Computed values

Calculations on reacted PH3 (split into PH2 (on C) and H (on Si)) on clean 4H-SiC(112̄0) surface (coverage = 0.93/nm2) with r²SCAN on r²SCAN+rVV10 geometries (remark: other products may be lower) yield a shift of the vacuum level by the adsorbate (relative to the adsorbate-free surface) of -0.53 eV.
Calculations on the Ru-doped Σ3 (112)[11̄0] symmetric tilt grain boundary of fcc Rh (substitutional at Rh site, 1.41 solute atoms/nm²) with DFT-r2SCAN (remark: the solute's site lies off the boundary plane) yield a shortest Ru-Rh distance of 2.63 Å, a Bader charge of the Ru solute of 0.23 e and an expansion normal to the boundary, relative to the clean one of -0.01 Å.
With transition-state theory on RPBE with PBEsol's prefactor, we obtain for a single B adatom on the Pd(100) surface (remark: the same calculation in r2SCAN+rVV10 missed its lab check on barriers; the saddle lies beneath the surface; the program warned about an electronic state; the slab's magnetism may be an artefact) a rate per path of hopping in the easiest direction (25 °C) of 1.5 s⁻¹, a rate per path of hopping in the easiest direction (100 °C) of 600 s⁻¹, a rate per path of hopping in the easiest direction (250 °C) of 570000 s⁻¹ and a rate per path of hopping in the easiest direction (400 °C) of 2.6e+07 s⁻¹.
With harmonic transition-state theory on optB88-vdW//rev-vdW-DF2, we obtain for Mo((CH₃)₃CN)2Cl₂* → Mo(CH₃C(CH₂)(CH₃)N)((CH₃)₃CN)Cl₂* + H* on Mo(110) with 14.3 Al nm⁻² preadsorbed (simulation cell of 1.75 nm² in the surface plane) (remark: the same calculation in rev-vdW-DF2 missed its lab check on clean surfaces' barriers; an adsorbed state may be short-lived; it may split as it lands; may be too fast, as any rise to the separated fragments isn't counted) a log10 of the forward rate constant in s⁻¹ (200 °C) of 3.5, a log10 of the forward rate constant in s⁻¹ (300 °C) of 5.1 and a log10 of the forward rate constant in s⁻¹ (400 °C) of 6.3.
Calculations on rock-salt AlN co-doped with 4.17 at.% B and 4.17 at.% Y (cation basis) (σ = 0, single SQS configuration, Al₄₄B₂Y₂N₄₈) with DFT-r2SCAN (remark: the same calculation in r2SCAN+rVV10 missed its lab check) yield an energy relative to the wurtzite phase of 389.5 meV per formula unit.
Calculations on an N atom (bonded to 2 C and Hf; one of 2 alike) of intact adsorbed Hf(NEtMe)4 on bare bixbyite In2O3(111) (coverage 0.56 per nm²) with r²SCAN ΔSCF on r²SCAN+rVV10 geometries (remark: its lab check passed, but had no case like this) yield a core-level N 1s binding energy (from the vacuum level of the adsorbate-free surface, calibrated to one measured line) of 402.71 eV.
Calculations on Cu on the Mo site at the coincidence interface between tetragonal MoSi₂(110) and Ta-terminated TaN(0001) in the WC structure (areal solute density 1/0.71 nm⁻², commensurate 4:9 surface cells, θ = 0.1°, ε(TaN) = 2.8%, 2.5%) with DFT-r2SCAN (remark: this method missed its lab check; an idealized interface, with no sites tried inside the TaN; the host has moments that may be an artifact; the conductor would break within itself first) yield a Rice-Wang change in the work of separation per solute atom (negative if embrittling) (solute on the MoSi2 fracture surface) of -0.62 eV and a change in the work of separation per area (solute on the MoSi2 fracture surface) of -0.14 J/m².
With CCSD(T)//ωB97X-D3(BJ), we obtain for e + TaF₅(AsH₃) → AsH₃ + TaF₅+ + 2e (dissociative ionization, gas phase) (remark: not checked against measurements) a thermochemical threshold energy at 0 K of 13.87 eV.
With transition-state theory with Eckart tunneling on ωB97M-V//ωB97X-D3(BJ), we obtain for the gas-phase protolysis Ti(CH3CH(CH3)O)4 + CH3OH → Ti(CH3CH(CH3)O)3(CH3O) + CH3CH(CH3)OH (remark: this method missed its lab check on rates) a log10 of the rate constant in cm³ molecule⁻¹ s⁻¹ (100 °C, high-pressure limit) of -16.3, a log10 of the rate constant in cm³ molecule⁻¹ s⁻¹ (200 °C, high-pressure limit) of -16.1, a log10 of the rate constant in cm³ molecule⁻¹ s⁻¹ (300 °C, high-pressure limit) of -15.9 and a log10 of the rate constant in cm³ molecule⁻¹ s⁻¹ (400 °C, high-pressure limit) of -15.8.
With DD-PBE0 on HSE06 geometries, we obtain for the (Mg_Ga–Mn_Ga) defect complex in wurtzite gallium mononitride (charge 0, spin 3/2, about Cs symmetry, nucleus: Ga with 4 N at 1.94 to 1.98 Å, 3.17 Å from the atom with the most spin, mean of 2 alike) a quadrupole coupling eQVzz/h of ⁶⁹Ga of 9.03 MHz and a net spin on the atom (in its Voronoi cell) of 0.006 electrons.
With LC-ωPBE-D3(BJ)/SMD//B3LYP-D4 with no outer waters and a literature proton hydration energy, we obtain for the aqueous equilibrium [Ce(HSO₄)(H₂O)₈]³⁺ ⇌ [Ce(SO₄)(H₂O)₇]²⁺ + H₂O + H⁺ (ligand, in any protonation state: sulfate) (remark: the same calculation in ωB97M-V/SMD missed its lab check; the method's mean absolute error on like measurements is 4.1 log units) a pKa at 25 °C of -13.2.
With HSE06 on r²SCAN geometries, we obtain for an H atom (neighbours Zn at 1.53 Å (which has 3 O), In at 2.39 Å (6 O); nearest O at 2.49 and 2.52 Å) at an O vacancy with one H 4.2 Å away (charge -1; as H on metal; the missing O was bonded to 2 In and 1 Zn; the metals nearest to the vacant site are In at 1.6 Å, In at 1.8 Å, Zn at 2.2 Å, Zn at 2.6 Å and In at 3.4 Å) in amorphous InGaZnO4 of low density (5.24 g/cm³) (remark: such values missed their lab check, which had only other elements; a learned potential made the glass; metals trap two of the electrons, and in HSE06 such forms are almost never as stable as charge +1) a quadrupole coupling C_Q of ²H of 0.077 MHz and a field-gradient asymmetry η of 0.12.